DFT results

* AgCuPdSn (Pmn2₁): DFT-PBEsol unit-cell parameter a 4.526 angstrom, b lattice parameter 4.987 angstrom, unit cell dimension c 5.630 angstrom, D_calc 10.36 g/cm^3, average nearest-neighbor distance 2.749 angstrom, avg. distance from Cu to its 12 NNs 2.818 angstrom